{"compound": "In2S", "space_group": "P31m", "system": "(10-10) surface plane, film thickness 5.7 Å", "method": "DFT-PBEsol", "surface energy [J/m2]": 0.34}
{"compound": "ordered GaP0.75Sb0.25", "space_group": "Cm", "system": "(010) surface plane, film thickness 4.0 Å", "method": "SevenNet-l3i5 (machine-learned potential)", "surface energy [J/m2]": 0.47}
{"compound": "Ti2Ga", "space_group": "Cmcm", "system": "(001) surface plane, film thickness 9.1 Å", "method": "DFT-PBEsol", "surface energy [J/m2]": 2.03}
{"compound": "Zr2Ge", "space_group": "I4/mcm", "system": "(101) surface plane, film thickness 8.3 Å", "method": "PET-MAD-S 1.6 (machine-learned potential)", "surface energy [J/m2]": 1.82}
{"compound": "Pd2ZnIn", "space_group": "Fm-3m", "system": "(110) surface plane, film thickness 8.9 Å", "method": "MACE-MPA-0 (machine-learned potential)", "surface energy [J/m2]": 0.86}
{"compound": "La3Pt2CuIn3", "space_group": "P-62m", "system": "(10-10) surface plane, film thickness 13.3 Å", "method": "HISS", "remark": "doubtful: it includes the strain energy of another functional's geometry", "surface energy [J/m2]": 1.22}
{"compound": "In3BAs2Sb2", "space_group": "Cm", "system": "(010) surface, 10.5 Å film", "method": "MACE-MPA-0+D3(BJ) (machine-learned potential)", "surface energy [J/m2]": 0.57}
{"compound": "Co2Ag3Cu", "space_group": "P3m1", "system": "(11-20) surface plane, film thickness 8.1 Å", "method": "DFT-PBEsol", "surface energy [J/m2]": 1.21}
{"compound": "Ca3Pd2Au", "space_group": "Cmmm", "system": "(010) surface plane, film thickness 22.2 Å", "method": "DFT-r2SCAN", "surface energy [J/m2]": 0.80}
{"compound": "Sc2NiAl", "space_group": "P4/mmm", "system": "(110) surface plane, film thickness 6.8 Å", "method": "DFT (LDA)", "remark": "doubtful: it includes the strain energy of another functional's geometry", "surface energy [J/m2]": 1.66}
{"compound": "TiWP2", "space_group": "P-3m1", "system": "(10-10) surface plane, film thickness 11.0 Å", "method": "r²SCAN+SOC", "remark": "doubtful: it includes the strain energy of another functional's geometry", "surface energy [J/m2]": 1.61}
{"compound": "IrPt2", "space_group": "P-3m1", "system": "(10-10) surface plane, film thickness 12.0 Å", "method": "DFT-r2SCAN", "surface energy [J/m2]": 2.09}
{"compound": "Cu2HgGeS3Te", "space_group": "Cm", "system": "(010) surface plane, film thickness 4.0 Å", "method": "DFT-r2SCAN", "surface energy [J/m2]": 0.41}
{"compound": "La6CO5", "space_group": "C2/m", "system": "(010) surface plane, film thickness 5.5 Å", "method": "MACE-MPA-0 (machine-learned potential)", "surface energy [J/m2]": 0.96}
{"compound": "Hf5Ga", "space_group": "Cmmm", "system": "(010) surface plane, film thickness 6.5 Å", "method": "DFT-HSE06", "remark": "doubtful: it includes the strain energy of another functional's geometry", "surface energy [J/m2]": 2.09}
{"compound": "Sc2Te3", "space_group": "R-3", "system": "(11-20) surface plane, film thickness 10.6 Å", "method": "DFT-r2SCAN", "surface energy [J/m2]": 0.56}